First-principles data

Li$_2$TaNbO$_6$ (R$\bar{3}$), +2.4% biaxial strain in the (0001) plane / MACE-MPA-0 (machine-learned potential) / strain energy E$_s$ 9.386 meV per atom / ⟨σ$_∥$⟩ (tension positive) 5.465 GPa
SrMgTe$_4$ (P2$_1$/c) / DFT (PBE) / ρ 4.922 g/cm³ / mean NN distance 2.921 angstrom / lattice parameter along the a axis 7.633 angstrom / unit-cell parameter b 7.389 angstrom / lattice constant c 7.468 angstrom / conventional-cell β 94.50 degrees
BaAlBO$_3$F$_2$ (P$\bar{6}$2c), -1% biaxial strain in the (0001) plane / DFT (PBEsol) / average electron effective mass 0.45 m_0
MgGeN$_2$ (magnesium germanium nitride) (R$\bar{3}$m) / MACE-MPA-0+D3(BJ) (machine-learned potential) / bulk modulus B$_0$ 195 GPa
WN (P63mc) / PW91 (remark: doubtful) / Fermi velocity averaged over the Fermi surface 3.877 10⁵ m/s
CaZnAsI (R3m) / PET-MAD-S 1.6+D3(BJ) (machine-learned potential) (remark: doubtful: it relaxed to a cell whose proportions differ from the given one's by over 8%; without LO-TO splitting) / ω$_{max}$(Γ) 226 1/cm
PtTe$_2$ (platinum ditelluride), free-standing 2D crystal / DFT (PBEsol) / harmonic average of the effective mass of holes over crystal directions 0.458 m_0
LuFe6Ge3Si3 (P-6m2), spins ferromagnetic / DFT (PBEsol) / lattice parameter along the a axis 4.936 angstrom / lattice constant c 7.805 angstrom / ρ 8.188 g/cm³ / mean NN distance 2.426 angstrom